BaCoN3 [C2/m, no. 12]; DFT (r2SCAN); electron mass (at 6° from a) 2.7 m_e; electron mass (along b) 4.6 m_e; electron mass (at 6° from the normal to the ab plane) 19 m_e
Sr2CrF6 [P42/mnm, no. 136]; r2SCAN+U; electron mass (in the ab plane) 1.4 m_e; electron mass (along c) 1.1 m_e
CsBaCr3F12 [C2/c]; r2SCAN+U; electron mass (along b) 13 m_e; electron mass (along a) 14 m_e
FrNdCdSe3 [Cmcm, no. 63]; r2SCAN+rVV10; electron mass (along c) 0.26 m_e; electron mass (along a) 0.27 m_e; electron mass (along b) 0.34 m_e
Sr3B2N4 [P212121, no. 19]; DFT (r2SCAN); electron mass (along c) 0.45 m_e; electron mass (along a) 0.48 m_e; electron mass (along b) 0.49 m_e
C16H16N2O5Zn [P-1]; r2SCAN+rVV10; electron mass (at 11° from a) 20 m_e; electron mass (at 23° from b) 36 m_e
Cs6CaCl8 [R-3]; r2SCAN+rVV10; electron mass (in the ab plane) 0.52 m_e; electron mass (along c) 0.51 m_e
AlPo [P63/mmc, no. 194]; r2SCAN+rVV10; electron mass (in the ab plane) 0.34 m_e; electron mass (along c) 0.42 m_e
Rb2Y2BiO6 [C2/m]; DFT (r2SCAN); electron mass (along b) 1.3 m_e; electron mass (at 6° from a) 1.4 m_e; electron mass (at 6° from the normal to the ab plane) 5.7 m_e
KLiAg2I4 [I222, no. 23]; r2SCAN+rVV10; electron mass (along a) 0.31 m_e; electron mass (along b) 0.38 m_e; electron mass (along c) 0.85 m_e
Na5InCl8 [Cmmm, no. 65]; r2SCAN+rVV10; electron mass (along c) 0.90 m_e; electron mass (along a) 0.93 m_e; electron mass (along b) 1.5 m_e
chalcopyrite ZnSnP2; DFT (r2SCAN); electron mass (in the ab plane) 0.11 m_e; electron mass (along c) 0.12 m_e
Gd2HgO4 [C2/m, no. 12]; DFT (r2SCAN); electron mass (at 17° from a) 0.81 m_e; electron mass (along b) 1.3 m_e; electron mass (at 17° from the normal to the ab plane) 3.2 m_e
Cr3Sb(PO4)6 [P1, no. 1]; r2SCAN+U; electron mass (at 24° from [1−11]) 11 m_e; electron mass (at 25° from [1−1−1]) 21 m_e; electron mass (at 18° from [11−1]) 41 m_e
LiAg3Pt2O6 [C2/m, no. 12]; DFT (r2SCAN); electron mass (along b) 0.42 m_e; electron mass (at 10° from [10−1]) 0.48 m_e; electron mass (at 2° from [101]) 0.83 m_e
KBa2TcO6 [P21/c]; DFT (r2SCAN); electron mass (at 2° from the normal to the bc plane) 1.4 m_e; electron mass (along b) 1.4 m_e; electron mass (at 2° from c) 2.0 m_e
AgCrSe2 [R3m, no. 160]; DFT (r2SCAN); electron mass (in the ab plane) 0.30 m_e; electron mass (along c) 0.35 m_e
LiAc2TaS6 [R-3, no. 148]; DFT (r2SCAN); electron mass (in the ab plane) 0.88 m_e; electron mass (along c) 0.84 m_e
Li2RaSiS4 [I-42m, no. 121]; DFT (r2SCAN); electron mass (in the ab plane) 0.49 m_e; electron mass (along c) 0.41 m_e
AuCrF6 [R-3, no. 148]; r2SCAN+U; electron mass (in the ab plane) 17 m_e; electron mass (along c) 10 m_e
Na2SrThF8 [I-4m2]; DFT (r2SCAN); electron mass (in the ab plane) 2.1 m_e; electron mass (along c) 2.7 m_e
BaSrCdAs2 [Cmc21, no. 36]; r2SCAN+rVV10; electron mass (along c) 0.15 m_e; electron mass (along b) 0.17 m_e; electron mass (along a) 0.22 m_e
Li6CrCl8 [I4/mmm, no. 139]; r2SCAN+U; electron mass (in the ab plane) 2.3 m_e; electron mass (along c) 30 m_e
CrNbO4 [C2/m]; r2SCAN+U; electron mass (along b) 1.1 m_e; electron mass (at 35° from the normal to the bc plane) 2.4 m_e; electron mass (at 35° from c) 5.4 m_e